Simulation summary

Q: What does r2SCAN give for Ta₃Hg₂N in No. 213?
A: The net magnetic moment is 0.00 μB per atom.

Q: What does r²SCAN+rVV10 give for vanadium(IV) telluride in No. 164?
A: The barrier to sliding is 3.19 meV/Å² and the barrier to sliding, at the harder gap if there are two is 3.19 meV/Å².

Task: estimate the r²SCAN+rVV10, against HSE06's band edges result for a selenium-on-chlorine antisite in C₆H₄B₂N₂SeCl₆ in No. 15.
Answer: defect's donor level, below the conduction-band bottom 1.71 eV, defect's acceptor level, above the valence-band top 1.98 eV and defect's deepest level, from the nearer band edge 0.90 eV

Q: What does r2SCAN give for the (111) surface of La₆CoPb₂ in No. 225 (spin polarisation off)?
A: The surface energy is 0.63 J/m².

Q: What does HSE06 give for Ga8Te12S3 in C2/c?
A: The calculated least direct gap is 1.21 eV and the calculated band gap with spin-orbit coupling is 1.13 eV.

Q: What does r2SCAN give for NiPdSi₂ in No. 26?
A: The formation energy is -0.48 eV per atom.

Q: What does r²SCAN+rVV10 give for delta-Lu₆UO₁₂?
A: The shear modulus is 64 GPa and the Young's modulus is 170 GPa.

Task: estimate the r²SCAN+U result for MgFeTi₄O₁₀ in No. 38.
Answer: largest atomic moment 3.40 μB, magnetisation 0.00 T and lead of parallel spins over the best other order -12 meV per magnetic atom

Task: estimate the RPBE result for the (100) surface of Gd₃InN in No. 221.
Answer: adsorption energy of whole N2 in RPBE -1.70 eV

Q: What does HSE06 give for SrVO₃Cl in No. 62?
A: The formation energy is -2.67 eV per atom.

Q: What does the study of a defect (r²SCAN+rVV10, against HSE06's band edges) give for a gold dopant on a silver site in Ag₂HgSiTe₄ in No. 121?
A: The defect's formation energy in mid-gap, under the growth that favours it is 0.43 eV.

Task: estimate the r²SCAN+rVV10 result for the (112̄2) surface of Sc₃Tc in No. 194 (remark: perhaps lowered by a distortion).
Answer: surface energy 1.37 J/m²

Task: estimate the r2SCAN result for Fe₁₃Zn₃ in No. 38.
Answer: density 7.93 g/cm³, energy above competing phases 26 meV/atom, cohesive energy 4.05 eV/atom and states at Fermi level 0.61 per eV per atom

As measured, Ni (Fm-3m) has a shear modulus of 73 GPa (approximate, depends on sample preparation) and a Young's modulus of 206 GPa (293 K).
Q: What does r2SCAN give for nickel in No. 225?
A: The shear modulus is 108 GPa and the Young's modulus is 279 GPa.

Q: What does r2SCAN give for the (101̄0) surface of titanium monoarsenide in No. 194?
A: The adsorption energy of whole NH3 in r2SCAN is -1.12 eV.

Task: estimate the r²SCAN+rVV10 result for Al₂CS in No. 166.
Answer: volume 15.3 Å³ per atom